At the PBEsol level, AuAgCl6 [R-3] (-1.5% biaxial strain in the (0001) plane) shows an E_strain of 0.720 meV atom⁻¹ and an average in-plane stress (tensile positive) of -0.234 GPa. At the r2SCAN+rVV10 level, MgMnCo2 [P4/mmm, no. 123] (-2.25% (001) biaxial strain) shows a net magnetic moment μ of 0.98 Bohr magnetons per atom. At the PBEsol+D3(BJ) level, GaB2N2P [I-4m2, no. 119] (-1.5% (110) biaxial strain) shows a calculated band gap Eg of 0.69 eV. According to MS0, Sr2AgAuO4 [C2/m, no. 12] has a ΔHf of -1.68 eV per atom. At the HSE06 level, Hf5Ga2C3 [R-3m, no. 166] (pressurized to 8 GPa) shows a calculated band gap Eg of 0.00 eV. According to PET-MAD-S 1.6 (machine-learned potential), RbLi2SbBr6 [R-3, no. 148] (-0.8% (0001) biaxial strain) has an E_strain of 0.489 meV atom⁻¹ and an average in-plane stress (tensile positive) of -0.281 GPa. At the r2SCAN level, MgCu2SiS4 [I-42m, no. 121] (+1.5% (001) biaxial strain) (remark: without LO-TO splitting) shows a highest optical phonon frequency at Γ of 494 cm^-1. According to rev-vdW-DF2, CaCr2As2 [P-3m1, no. 164] (remark: not the ground state) has a density of electronic states g(E) within roughly 0.2 eV on either side of the Fermi level of 0.570 states/eV per atom, a spin polarization around the Fermi energy of 4.54 % and a largest on-site spin moment of 3.545 Bohr magnetons. At the PBEsol level, Al3PAs2 [I-4m2, no. 119] (-2% (001) biaxial strain) shows an E_strain of 6.617 meV atom⁻¹ and an average in-plane stress (tensile positive) of -2.442 GPa. According to r2SCAN+rVV10, NiRu2 [P-3m1] has a ΔHf of 0.18 eV per atom. According to SG4, BaMg5P4 [P-3m1] has a static dielectric constant ε0 of 18.8. According to LDA, OsHCl6 [C2/m] (at 2 GPa) has a largest on-site spin moment of 1.289 Bohr magnetons. According to r2SCAN, HfPdZn2 [F-43m] (remark: without LO-TO splitting) has a highest optical phonon frequency at Γ of 182 cm^-1. According to LDA, Ga3AsSb2 [P3m1, no. 156] (pressurized to 8 GPa) has a calculated band gap Eg of 0.00 eV. At the optB88-vdW level, LiAuH2 [R-3m, no. 166] (uniaxial [0001] strain of -1.5%) shows a V/N of 10.6 Å^3/atom. At the HSE06 level, CaIrPtSi2 [I-4m2] shows a minimum optical phonon frequency ω_min at the Γ point (imaginary modes negative) of 109.5 cm^-1. According to PET-MAD-S 1.6 (machine-learned potential), Ga3Al2P4As [R3m] has a ΔHf of -0.58 eV per atom. At the PET-OMat-S (machine-learned potential) level, TiPd5Sb [P4/mmm, no. 123] shows a bulk modulus B0 of 140 GPa. According to BEEF-vdW, LaSc3 [Cmmm, no. 65] has a density of electronic states g(E) within roughly 0.2 eV on either side of the Fermi level of 1.535 states/eV per atom. According to r2SCAN+rVV10, Mn2AlSi [I4mm, no. 107] has a density of electronic states g(E) within roughly 0.2 eV on either side of the Fermi level of 0.553 states/eV per atom and a ⟨vF⟩ of 2.184 10⁵ m/s. According to r2SCAN, K2LiAlH6 [Fm-3m, no. 225] has an a of 7.776 Å, a volumetric mass density of 1.670 g/cm³, an average nearest-neighbor distance of 2.004 Å and a mean K–neighbor distance (12 nearest neighbors) of 2.754 Å. Experimentally, K2LiAlH6 (R-3m) has a density of 1.571 g/cm³. At the r2SCAN level, Cs3La2ScS6 [Cm, no. 8] (remark: doubtful) shows an electron effective mass of 0.75 m_0. According to HSE06, CuAt [F-43m, no. 216] has a ΔHf of -0.48 eV per atom. At the SCAN+rVV10 level, normal spinel Mg2TiO4 [Fd-3m, no. 227] shows a ΔHf of -3.30 eV per atom. As measured, it has a formation enthalpy of -2164 kJ/mol (298 K).